Relaxed structures from a DFT study of IrF6 adsorbed on Al/Ir-terminated IrAl(110) precovered with 2.9 CH3CH(CH2)CH3 per nm²

They can include metastable forms and reference structures, such as a clean host or a free molecule. Learned potentials proposed many of the starting structures, and made any amorphous part.

A slab (Al32C12F6H27Ir33), relaxed in rev-vdW-DF2 with the first 32 atoms held:
110
Lattice="10.4141 0 0 -3.4714 9.8185 0 0 0 25" pbc="T T F"
Ir 0.868 1.227 6
Al 3.471 1.227 6
Ir 6.075 1.227 6
Al 8.678 1.227 6
Al 0 3.682 6
Ir 2.603 3.682 6
Al 5.207 3.682 6
Ir 7.81 3.682 6
Ir -0.868 6.136 6
Al 1.736 6.136 6
Ir 4.339 6.136 6
Al 6.943 6.136 6
Al -1.736 8.591 6
Ir 0.868 8.591 6
Al 3.471 8.591 6
Ir 6.075 8.591 6
Al 0 0 8.126
Ir 2.603 0 8.126
Al 5.207 0 8.126
Ir 7.81 0 8.126
Ir -0.868 2.455 8.126
Al 1.736 2.455 8.126
Ir 4.339 2.455 8.126
Al 6.943 2.455 8.126
Al -1.736 4.909 8.126
Ir 0.868 4.909 8.126
Al 3.471 4.909 8.126
Ir 6.075 4.909 8.126
Ir -2.603 7.364 8.126
Al 0 7.364 8.126
Ir 2.603 7.364 8.126
Al 5.207 7.364 8.126
Al 3.461 1.22 10.24
Ir 6.067 1.224 10.209
Ir 0.84 1.252 10.206
Ir 2.6 3.682 10.218
Ir 7.824 3.672 10.191
Ir -0.873 6.147 10.203
Ir 4.327 6.143 10.212
Ir 0.905 8.575 10.198
Ir 6.093 8.579 10.206
Al 8.671 1.224 10.27
Al 0.008 3.675 10.298
Al 5.199 3.697 10.268
Al 1.751 6.127 10.287
Al 6.949 6.141 10.27
Al -1.736 8.585 10.256
Al 3.47 8.589 10.296
Ir 4.316 2.421 12.248
Ir -0.864 9.795 12.199
Ir 0.896 4.9 12.294
Ir 6.126 4.916 12.261
Ir 4.359 9.817 12.283
Ir 9.506 2.434 12.386
Al 6.919 2.456 12.424
Al -1.709 4.908 12.395
Ir 2.621 7.329 12.399
Ir -2.578 7.365 12.411
Al 0.026 7.383 12.411
Al 5.222 7.365 12.418
Al -3.456 9.817 12.416
Al 1.681 2.42 12.683
Al 3.502 4.88 12.694
Al 1.742 9.78 12.657
H 7.991 0.075 14.32
F 5.107 0.533 14.325
H 6.308 5.113 14.345
H 0.743 5.235 14.275
F 1.857 2.107 14.448
F 3.854 4.441 14.391
C 9.335 2.573 14.571
C 2.558 7.388 14.592
C -2.518 7.491 14.595
H 8.39 3.071 14.855
H -0.268 3.252 14.858
H -1.635 6.924 14.936
H 0.431 7.734 14.865
H 2.904 8.389 14.87
H -2.301 8.539 14.851
H 3.307 6.674 14.974
H 5.768 7.476 15.034
H -0.101 0.704 15.088
Ir 3.858 2.305 15.06
C 0.835 5.655 15.339
C 1.239 7.117 15.326
C 8.189 0.45 15.384
C 9.441 1.302 15.424
C 6.525 5.495 15.393
C 6.699 7 15.415
H 7.29 1.011 15.678
F 5.631 2.621 15.746
H 7.444 4.98 15.722
H 1.586 5.018 15.827
H -0.149 5.487 15.805
H 5.686 5.14 16.003
H 4.802 9.358 15.995
F 3.468 0.74 16.066
F 2.963 3.384 16.344
C 1.365 7.605 16.782
H 1.567 8.684 16.808
C 9.719 1.731 16.878
H 0.26 2.272 16.943
C 6.885 7.45 16.876
H 7.027 8.539 16.942
H 8.911 2.385 17.244
H 7.776 6.97 17.312
H 2.181 7.068 17.292
H 0.434 7.421 17.341
H 9.772 0.859 17.548
H 6.016 7.169 17.49

A slab (Al32C12F6H27Ir33), relaxed in rev-vdW-DF2 with the first 32 atoms held:
110
Lattice="10.4141 0 0 -3.4714 9.8185 0 0 0 25" pbc="T T F"
Ir 0.868 1.227 6
Al 3.471 1.227 6
Ir 6.075 1.227 6
Al 8.678 1.227 6
Al 0 3.682 6
Ir 2.603 3.682 6
Al 5.207 3.682 6
Ir 7.81 3.682 6
Ir -0.868 6.136 6
Al 1.736 6.136 6
Ir 4.339 6.136 6
Al 6.943 6.136 6
Al -1.736 8.591 6
Ir 0.868 8.591 6
Al 3.471 8.591 6
Ir 6.075 8.591 6
Al 0 0 8.126
Ir 2.603 0 8.126
Al 5.207 0 8.126
Ir 7.81 0 8.126
Ir -0.868 2.455 8.126
Al 1.736 2.455 8.126
Ir 4.339 2.455 8.126
Al 6.943 2.455 8.126
Al -1.736 4.909 8.126
Ir 0.868 4.909 8.126
Al 3.471 4.909 8.126
Ir 6.075 4.909 8.126
Ir -2.603 7.364 8.126
Al 0 7.364 8.126
Ir 2.603 7.364 8.126
Al 5.207 7.364 8.126
Ir 0.848 1.248 10.216
Al 3.47 1.218 10.235
Ir 6.073 1.225 10.204
Ir 2.601 3.681 10.219
Ir 7.818 3.676 10.191
Ir -0.874 6.146 10.204
Ir 4.329 6.142 10.21
Ir 0.907 8.569 10.194
Ir 6.095 8.577 10.202
Al 8.674 1.225 10.262
Al 0.004 3.679 10.295
Al 5.198 3.696 10.274
Al 1.755 6.127 10.292
Al 6.949 6.139 10.273
Al -1.731 8.581 10.261
Al 3.466 8.587 10.299
Ir 4.333 2.399 12.25
Ir -0.798 9.764 12.2
Ir 0.908 4.901 12.298
Ir 6.117 4.914 12.272
Ir 4.367 9.814 12.273
Ir 9.52 2.44 12.375
Al 6.937 2.457 12.423
Al -1.708 4.904 12.394
Ir 2.635 7.322 12.414
Ir -2.57 7.36 12.413
Al 0.039 7.375 12.424
Al 5.226 7.359 12.414
Al -3.453 9.807 12.386
Al 1.695 2.439 12.561
Al 1.77 9.781 12.744
Al 3.509 4.852 12.761
F 1.843 1.771 14.238
H 8.022 0.151 14.305
H 6.22 5.152 14.304
H 0.719 5.27 14.297
F 5.223 0.623 14.4
C 9.338 2.767 14.547
F 3.78 4.361 14.464
C 2.574 7.385 14.608
C -2.603 7.566 14.596
H -1.204 3.847 14.729
H -2.451 8.629 14.841
H -0.079 2.529 14.944
H 0.455 7.789 14.888
H 2.956 8.373 14.893
H 3.302 6.649 14.989
H -1.694 7.062 14.964
H 5.683 7.488 15.038
Ir 3.73 2.207 15.069
H 7.263 2.367 15.074
C 8.346 0.538 15.326
C 1.248 7.15 15.344
C 8.28 2.051 15.383
C 6.488 5.516 15.351
C 0.807 5.699 15.357
C 6.627 7.025 15.403
H 9.369 0.167 15.498
H 7.435 5.019 15.615
H -0.184 5.563 15.815
H 1.533 5.045 15.859
H 7.657 0.065 16.042
F 3.352 0.568 15.956
F 5.309 2.665 16.05
H 5.688 5.119 15.988
F 2.548 3.169 16.203
C 1.391 7.629 16.802
H 1.619 8.703 16.832
C 8.453 2.477 16.856
C 6.802 7.439 16.878
H 8.429 3.571 16.961
H 6.923 8.527 16.977
H 9.42 2.123 17.249
H 7.701 6.963 17.303
H 2.196 7.07 17.306
H 0.459 7.467 17.364
H 7.643 2.063 17.474
H 5.936 7.127 17.48

A slab (Al32C12H27Ir32), relaxed in rev-vdW-DF2 with the first 32 atoms held:
103
Lattice="10.4141 0 0 -3.4714 9.8185 0 0 0 25" pbc="T T F"
Ir 0.868 1.227 6
Al 3.471 1.227 6
Ir 6.075 1.227 6
Al 8.678 1.227 6
Al 0 3.682 6
Ir 2.603 3.682 6
Al 5.207 3.682 6
Ir 7.81 3.682 6
Ir -0.868 6.136 6
Al 1.736 6.136 6
Ir 4.339 6.136 6
Al 6.943 6.136 6
Al -1.736 8.591 6
Ir 0.868 8.591 6
Al 3.471 8.591 6
Ir 6.075 8.591 6
Al 0 0 8.126
Ir 2.603 0 8.126
Al 5.207 0 8.126
Ir 7.81 0 8.126
Ir -0.868 2.455 8.126
Al 1.736 2.455 8.126
Ir 4.339 2.455 8.126
Al 6.943 2.455 8.126
Al -1.736 4.909 8.126
Ir 0.868 4.909 8.126
Al 3.471 4.909 8.126
Ir 6.075 4.909 8.126
Ir -2.603 7.364 8.126
Al 0 7.364 8.126
Ir 2.603 7.364 8.126
Al 5.207 7.364 8.126
Ir 0.84 1.248 10.203
Ir 6.083 1.219 10.202
Ir 2.592 3.687 10.202
Ir 7.831 3.664 10.202
Ir -0.888 6.152 10.209
Ir 4.316 6.152 10.204
Ir 0.897 8.574 10.2
Ir 6.102 8.574 10.213
Al 3.471 1.228 10.255
Al 8.681 1.224 10.29
Al -0.004 3.683 10.3
Al 5.203 3.679 10.265
Al 1.734 6.138 10.289
Al 6.938 6.132 10.296
Al -1.731 8.601 10.31
Al 3.477 8.589 10.299
Ir 2.636 0.049 12.27
Ir 7.823 0.005 12.294
Ir 4.332 2.445 12.281
Ir 0.859 4.927 12.294
Ir 6.054 4.881 12.274
Al 0.038 0.015 12.443
Ir 9.54 2.455 12.434
Al 8.659 4.906 12.407
Al 0.001 7.412 12.416
Ir 2.603 7.356 12.43
Al 5.209 7.355 12.424
Ir 7.799 7.36 12.445
Al 5.203 0.007 12.486
Al 1.743 2.456 12.488
Al 6.92 2.452 12.464
Al 3.471 4.887 12.461
H 7.996 0.203 14.485
H 0.851 5.236 14.46
C -0.835 2.583 14.621
H 6.139 5.183 14.565
C -2.407 7.324 14.623
C 2.663 7.417 14.618
H 0.069 3.159 14.86
H 8.732 3.214 14.949
H -1.625 6.599 14.917
H -1.998 8.317 14.872
H 3.002 8.43 14.87
H 3.463 6.74 14.971
H 0.542 7.67 15.005
H -0.051 0.629 15.143
H 5.92 7.639 15.133
C 1.402 7.115 15.441
C 8.244 0.592 15.511
C 9.575 1.326 15.501
C 1.055 5.636 15.493
C 6.783 7.055 15.514
C 6.39 5.585 15.576
H 7.418 1.263 15.804
H 1.892 5.042 15.899
H 7.223 4.974 15.968
H 0.155 5.436 16.095
H 5.509 5.418 16.216
H 4.78 9.542 16.188
C -0.471 1.74 16.938
C 1.591 7.649 16.871
C 7.088 7.555 16.937
H 7.354 8.622 16.937
H 1.779 8.733 16.864
H 0.526 2.205 16.97
H 9.214 2.472 17.323
H 7.938 6.997 17.363
H 2.45 7.157 17.357
H 0.698 7.459 17.488
H 9.943 0.875 17.619
H 6.223 7.412 17.605
